Computed values

We ran r²SCAN+rVV10 on I-42d CdGeAs2(101) on I-42d AgAlSe2(101), fit 2 and found that its interface dipole is -0.58 eV.
We ran r²SCAN+rVV10 on CdPSe3 on BiTeBr and found that its interface dipole is -0.017 eV.
We ran r²SCAN+rVV10 on hexagonal MoN (11-20) on trigonal GeO2 (10-10) and found that its interface dipole is -1.12 eV.
When tetragonal TiAl3 (112) on monoclinic Ga2S3 (010) is calculated with r²SCAN+rVV10, the interface dipole is -1.17 eV.